[r2SCAN+rVV10] Mg2MnF6 (P42/mnm): volumetric mass density = 3.50 g/cm3, signed distance to the hull of all other phases (positive above) = 9 meV atom⁻¹, cohesive energy = 4.92 eV per atom
[r2SCAN+rVV10] (112) BeSiSb2 surface (I-42d) (remark: may be polar): surface energy = 1.0 J/m^2
[HSE] perovskite HoVO3: formation energy per atom = -3.3 eV per atom
[r2SCAN+U] Cr2TeO6 (P42/mnm), neutral Cr vacancy, Cr-rich: E_f = 9.2 eV
[r2SCAN, against HSE06's band edges] Cu2CdGeSeS3 (Cm), interstitial Mg: donor ionisation energy (EC − ED) = 0.56 eV, ionization energy of the deepest defect level, measured from the nearer band edge = 0.56 eV
[r2SCAN+U] NiGeO2 (P2_1): total magnetic moment per atom = 0.0 μ_B/atom
[HSE] Te3SeO8 (P-1): theoretical bandgap = 4.0 eV
[r²SCAN] (331) Heusler Ru2NbAl surface: surface energy = 3.1 J/m^2